Simulation summary

According to rev-vdW-DF2//r²SCAN+rVV10, the reaction Mo(cht)(CO)3 → Mo(cht)(CO)2* + CO* (Mo(cht)(CO)3 = tricarbonyl(cycloheptatriene)molybdenum) on bare Mo(110) (1.12 nm² cell) (remark: r2SCAN+rVV10 missed its lab check on barriers; a higher saddle may lie on the way; the adsorbed molecule has a nearly broken bond) has an activation barrier relative to the adsorbed state of 0.39 eV.
According to rev-vdW-DF2//r²SCAN+rVV10, the reaction FC6H4NH2 → C6H5FN* + H* (by N-H scission) on clean W(110) surface (1.13 nm² cell) (remark: r2SCAN+rVV10 missed its lab check on barriers) has an activation barrier relative to the adsorbed state of 0.89 eV and a transition-state energy relative to the separated reactants of -2.17 eV.
At the HSE06-D3(BJ)//r²SCAN+rVV10 level, the reaction MeSH → SMe* + H* (by S-H scission, opening one of the surface's Si-N bonds; MeSH = methanethiol) on amorphous Si3N4 with 4.3 NH2 and 4.3 NH per nm² (1.16 nm² cell) (remark: r2SCAN+rVV10 missed its lab check on barriers; its edge-sharing tetrahedra may be unusually reactive; one patch of a glass that a learned potential made; the slab has a lower form) shows an activation barrier relative to the adsorbed state of 0.75 eV and a transition-state energy relative to the separated reactants of 0.05 eV.
At the HSE06-D3(BJ)//r²SCAN+rVV10 level, the reaction MoO2Cl2 → MoO2Cl* + Cl* (opening one of the surface's Si-Si bonds) on Si(100)-(2×1), with one H on each dimer atom (1.18 nm² cell) (remark: r2SCAN+rVV10 missed its lab check on barriers; a lower path may exist; a lower, reacted state exists; a spin crossing wasn't calculated; other bonds change too) shows an activation barrier relative to the adsorbed state of 1.16 eV.
At the RPBE//r²SCAN+rVV10 level, the reaction O-SiMe2(NMe2)* + H2O → O-SiMe2(OH)* + HNMe2 (co-reactant's ligand exchange; following O-H* + SiMe2(NMe2)2 → O-SiMe2(NMe2)* + HNMe2; the grafted Si is bonded to one O of the surface) on hydroxylated α-cristobalite SiO$_2$(101) with 4.9 single silanols per nm² (1.63 nm² cell) (remark: r2SCAN+rVV10 missed its lab check on barriers; a higher saddle may lie on the way) shows an E$_a$ from the adsorbed state of 1.06 eV, a transition-state energy relative to the separated reactants of 0.71 eV and an energy barrier of the reverse surface reaction, from adsorbed products of 1.00 eV.
According to r²SCAN+rVV10, the reaction Ru(EtCp)* + H2 → RuH(EtCp)* + H* (with that H on an atom that held the fragment) on amorphous TiO2 with 4.1 OH per nm², carrying the product of O-H* + Ru(EtCp)2 → O-Ru(EtCp)* + EtCpH (1.46 nm² cell) (remark: not checked against measurements; includes a rearrangement of the surface; one patch of a glass that a learned potential made; the adsorbed molecule has a nearly broken bond) has an activation barrier relative to the adsorbed state of 0.64 eV.
According to HSE06-D3(BJ)//r²SCAN+rVV10, the etch step (*Ge)2(*GeF)SiF + HF(g) → (*Ge)2SiF2 + *GeHF (HF breaking the Si-Ge dimer bond) on Si0.5Ge0.5(100)-(2×1), with one F on each dimer atom (at a site where one Si atom starts bonded to F at 1.59, Ge at 2.38, Ge at 2.39, Ge at 2.46 Å, 1.22 nm² cell) (remark: r2SCAN+rVV10 missed its lab check on barriers; one random arrangement of the alloy) has an E$_a$ from the adsorbed state of 1.36 eV, a transition-state energy relative to the separated reactants of 1.04 eV and an activation energy of the reverse reaction of 2.49 eV.
At the rev-vdW-DF2//r²SCAN+rVV10 level, the reaction SiH4(g) → SiH3* + H* (dissociative adsorption) at two neighbouring atoms of a step's edge (bare C and bare C) on otherwise H-passivated 4H-SiC(0001) surface with bilayer-high steps (2.62 nm² cell) (remark: r2SCAN+rVV10 missed its lab check on barriers; a spin crossing wasn't calculated; its electronic state is in doubt) shows an E$_a$ from the adsorbed state of 0.17 eV, a transition-state energy relative to the separated reactants of -0.06 eV, an activation energy of the reverse reaction of 3.80 eV and an overall energy barrier (largest rise from any state to a later one) of 0.17 eV.
At the rev-vdW-DF2//r²SCAN+rVV10 level, the reaction O-H* + InMe3 → O-InMe2* + CH4 (InMe3 = trimethylindium) on amorphous HfO2 with 6.7 OH per nm² (1.19 nm² cell) (remark: r2SCAN+rVV10 missed its lab check on barriers; one patch of a glass that a learned potential made) shows an activation barrier relative to the adsorbed state of 0.40 eV and a transition-state energy relative to the separated reactants of -0.56 eV.
According to r²SCAN+rVV10, the etch step (*Ge)2(*GeH)GeH + H2O(g) + NH3(g) → (*Ge)2(*GeH)Ge(OH) + H2(g) + NH3(g) (H2O replacing H, with NH3 as the proton's relay) on Ge(100)-(2×1), with one H on each dimer atom (1.28 nm² cell) (remark: this method missed its lab check on barriers) has an E$_a$ (from the adsorbed state) of 1.39 eV, a transition-state energy relative to the separated reactants of 0.67 eV, a backward activation energy E$_a$,b (adsorbed products as reference) of 1.13 eV and an overall activation energy (maximum energy rise from any state to any later state, desorption included) of 1.39 eV.
At the ωB97M-V//r²SCAN+rVV10 level, the etch step Cl2(g) → Cl (on 1 Al) + Cl (on 1 O) (Cl2 breaking its Cl-Cl bond) on bare alpha-Al$_2$O$_3$(0001) (1.37 nm² cell) (remark: not checked against measurements) shows an E$_a$ from the adsorbed state of 0.43 eV, a transition-state energy relative to the separated reactants of 0.06 eV and an activation energy of the reverse reaction of 0.97 eV.
According to r²SCAN+rVV10, the reaction P=O + H2O → P(OH)-OH of one molecule with one P=O bond in BPSG with an atomic ratio B:P:Si = 3:2:14 (modeled as Si$_{28}$B$_6$P$_4$O$_{75}$) (at the bond with the lowest transition state found) (remark: barely checked against measurements; the glass is a bond-switching model; probably about 0.2 eV too low, to judge by coupled cluster on molecules; a higher saddle may lie on the way) has an activation energy E$_a$ from the lowest-energy pre-reaction state at the bond of 0.55 eV.
According to optB88-vdW//r²SCAN+rVV10, the reaction aniline → C6H6N* + H* (by C-H scission) on bare Cu(111) (0.88 nm² cell) (remark: r2SCAN+rVV10 missed its lab check on barriers) has an activation barrier relative to the adsorbed state of 1.61 eV and a transition-state energy relative to the separated reactants of 0.65 eV.
At the rev-vdW-DF2//r²SCAN+rVV10 level, the etch step *Re + *Cl → ReCl(g) (the Re is an adatom, and takes Cl from the terrace) on Re(0001) + 1.0 Cl nm⁻² (terrace) (1.05 nm² cell) (remark: not checked against measurements) shows a barrier height of 0.61 eV and a transition-state energy relative to the adsorbed products of 0.85 eV.